- CsCaI3 (space group P63/mmc), carriers: both: a calculation of masses (PBEsol's bands fitted to HSE06's, with spin-orbit coupling) p-type Fermi surface complexity factor calculated with the HSE06 hybrid functional 2.3, assured valence-band Fermi surface complexity factor Nv*K* from HSE06 2.3, HSE06 minimum direct VB1–VB2 splitting near the VBM 0.11 eV